First-principles data

[DFT-r2SCAN] tetragonal HfSiO4 (I41/amd, #141), interstitial Ta (remark: this charge state isn't settled; may be far off, from a poor partition): Bader charge of the Ta atom in charge state +5 = 2.92 e, Bader charge of the Ta atom in charge state +4 = 2.56 e, Bader charge of the Ta atom in charge state +3 = 2.19 e, Bader charge of the Ta atom in charge state +2 = 1.79 e, Bader charge of the Ta atom in charge state +1 = 1.42 e, Bader charge of the Ta atom in charge state 0 = 1.00 e
[DFT-r2SCAN] zircon (ZrSiO4), Zr-site Ta: Bader charge of the Ta atom in charge state +1 = 3.13 e, Bader charge of the Ta atom in charge state 0 = 2.71 e